First-principles data

r²SCAN-D4//ωB97X-D3(BJ) predicts that the polar dissociation of an isolated Ir(PF3)3 molecule to Ir(PF3)2⁺ and PF3⁻ by electron impact (remark: not checked against measurements) has a minimum energy thermochemically required for the reaction at 0 K of 9.79 eV. r²SCAN + Boltzmann transport gives fcc Rh(111) capped with a thin melt-quenched SiOCH layer (layer with 55 atoms nm⁻², mean of 2 structures, cell cross-section 100 Å²) (remark: this method missed its lab check; a learned potential made the layer) a 1 − p, with p the Fuchs specularity parameter (0 for specular reflection) of 0.872 and a (ρ_film − ρ_0)·t/2 for a thick film with two identical surfaces of 4.52 μΩ cm nm. r²SCAN-D4//ωB97X-D3(BJ) predicts that the gas-phase electron-impact dissociative ionization MnCl(CO)4 + e⁻ → Cl⁺ + Mn(CO)4 + 2e⁻ (remark: not checked against measurements; a ground state's spin is unsure) has a minimum energy thermochemically required for the reaction at 0 K of 16.83 eV. rev-vdW-DF2 predicts that the TiBr4 adsorbate on a Si/Ti-terminated (131) slab of C54-type TiSi2 (bulk axes a < b < c) (remark: this method missed its lab check on binding energies; some starts fell apart, so it may be short-lived) has a ΔG of adsorption at 200 °C and a pressure of 10 Pa, harmonic adsorbate model of -2.19 eV, a ΔG of adsorption at 300 °C and a pressure of 10 Pa, harmonic adsorbate model of -1.92 eV and a ΔG of adsorption at 400 °C and a pressure of 10 Pa, harmonic adsorbate model of -1.65 eV. r²SCAN+rVV10//rev-vdW-DF2 gives SiH3OH(a) → SiH3(a) + OH(a) at the Si-terminated Mo3Si(110) surface (remark: not checked against measurements) a reaction energy at infinite separation of the adsorbed species of 0.25 eV. optB88-vdW//rev-vdW-DF2 predicts that the reaction Al(iPr-amd)(CH3)* → Al(CH3)* + iPr-amd* on Cu(111) (iPr-amd: N,N'-diisopropylacetamidinate) (remark: the same calculation in rev-vdW-DF2 missed its lab check; the saddle has no imaginary mode on a rigid slab) has an intrinsic activation energy of the surface step, from the adsorbed reactant of 1.34 eV. r²SCAN+rVV10//rev-vdW-DF2 gives zinc(II) bromide (ZnBr2) (I4_1/acd, no. 142) (remark: on a k-mesh that can miss the band edges) a calculated band gap of 3.7 eV. ωB97M-V//ωB97X-D3(BJ) gives the gas-phase dissociative ionization e⁻ + Zr(NMe2)(OH)3 → Zr(OH)3 + NMe2⁺ + 2 e⁻ (remark: not checked against measurements; a ground state's spin is unsure; the ion is taken intact, though it has a lower isomer) a minimum energy thermochemically required for the reaction at 0 K of 12.47 eV. r²SCAN+rVV10 predicts that a t-Hf0.5Zr0.5O2 (001) slab in vacuum (P42/nmc, 4 cation layers) (indexing cell: 3.6 × 3.6 × 5.2 Å, cation order: alternating Hf/Zr planes, H2O coverage: 2 per 26 Å² cell on each face) (remark: this method missed its lab check; it may have no barrier to the lower form; only metastable) has a surface formation energy (mean of both faces, relative to the crystal and free H2O at 0 K) of 0.0 J m-2 and a [E(slab + n H2O) − E(bare slab) − n E(H2O)]/n of -1.350 eV. r²SCAN with semicore states gives a Zn atom (bonded to 4 O at 1.89 to 2.06 Å) in amorphous multicomponent oxide with In, Ga and Zn cations in a mole ratio of 10:1:1 (quenched sample no. 3, free of defects) (remark: such values missed their lab check; a learned potential made the glass) an electric quadrupole interaction constant C_Q(⁶⁷Zn) of 21.9 MHz. r²SCAN ΔSCF on r²SCAN+rVV10 geometries gives a surface Ru atom (bonded to 9 Ru, and to N of the adsorbate; 0.1 Å above the adsorbate-free surface's top heavy atom; one of 2 alike) beside intact adsorbed Ti(NMe2)4 on clean Ru(0001) (adsorption density 0.99 nm⁻²) (remark: its lab check passed, but had no case like this) an E_B(Ru 3d5/2) (E_F = 0, calibrated to one experimental line) of 279.82 eV, a XPS chemical shift of Ru 3d5/2 from the substrate component of -0.17 eV, an initial-state contribution to the Ru 3d5/2 core-level shift relative to the substrate peak of -0.18 eV and a Ru 3d5/2 final-state shift vs. the substrate line of 0.01 eV. DFT-r2SCAN predicts that the 102 O atoms in amorphous multicomponent oxide with In, Ga and Zn cations in a mole ratio of 4:1:1 (quenched sample no. 1, free of defects) (remark: not checked against measurements; a learned potential made the glass) has a σ of the initial-state O 1s CLS over atoms of 0.36 eV, a lowest O 1s binding energy relative to the mean over O atoms (initial state) of -0.97 eV and a highest initial-state O 1s core-level shift (CLS) with respect to the atoms' mean binding energy of 0.90 eV.